Computed values

α-Al2O3 (R-3c), Ca_Al–Cu_i center, charge -1, spin 1/2, about C3 symmetry, nucleus: Cu with 6 O at 2.10 to 2.24 Å and 1 Al at 2.14 Å, part of the defect, 2.14 Å from the atom with the most spin; DFT-HSE06 (remark: transition-metal guests' couplings missed their lab check; this charge is never the stable one; the orbital term is left out, and may be large); ⁶³Cu anisotropic hyperfine constant b (A∥ = a + 2b) 84.9 MHz